Q: What does DFT (r2SCAN) give for interstitial H next to interstitial N in monoclinic HfO2 (P21/c) (net spin 0 μB at charge +2 and 1 μB at charge +1, in a metastable form at charge +1) (remark: one charge is never the lowest (negative U))?
A: The mass-weighted displacement ΔQ between the charge states (+2/+1) is 6.13 amu^½ Å and the largest displacement of an atom between the charge states (+2/+1) is 1.34 Å.

Q: What does hybrid DFT (HSE06) give for V_O-S_O in alpha-quartz SiO2 (P3_221) (net spin 0 μB at charge 0 and 1 μB at charge -1) (remark: the same atoms are lower as another defect)?
A: The mass-weighted displacement ΔQ between the charge states (0/-1) is 4.33 amu^½ Å and the largest displacement of an atom between the charge states (0/-1) is 0.42 Å.

Q: What does DD-r²SCAN give for a Ta_i center in Si (net spin 2 μB at charge +1 and 1 μB at charge 0) (remark: the spin is unsure)?
A: The mass-weighted displacement ΔQ between the charge states (+1/0) is 1.07 amu^½ Å and the largest displacement of an atom between the charge states (+1/0) is 0.07 Å.

Task: estimate the DD-r²SCAN result for a Ti_i center in beta-Si3N4 (net spin 2 μB at charge 0 and 1 μB at charge -1, in a metastable form at charge -1) (remark: one charge is never the lowest (negative U)).
Answer: mass-weighted displacement ΔQ between the charge states (0/-1) 1.56 amu^½ Å and largest displacement of an atom between the charge states (0/-1) 0.09 Å

Q: What does hybrid DFT (HSE06) give for an Ir_i center in GaN (net spin 1 μB at charge 0 and 0 μB at charge -1)?
A: The mass-weighted displacement ΔQ between the charge states (0/-1) is 1.27 amu^½ Å and the largest displacement of an atom between the charge states (0/-1) is 0.13 Å.

Q: What does hybrid DFT (HSE06) give for a Fe_i center in 4H-SiC (net spin 0 μB at charge +2 and 1 μB at charge +1, in a metastable form at charge +1) (remark: a lower electronic state was found)?
A: The mass-weighted displacement ΔQ between the charge states (+2/+1) is 0.83 amu^½ Å and the largest displacement of an atom between the charge states (+2/+1) is 0.07 Å.